Calculated properties

thallium at the Σ9 (221)[1-10] symmetric tilt grain boundary in fcc gold, substituting on the most open Au site, one solute atom per 0.77 nm² by r²SCAN (remark: this method missed its lab check) => dopant or impurity segregation energy, bulk Au substitutional site as zero (negative if trapped) -0.42 eV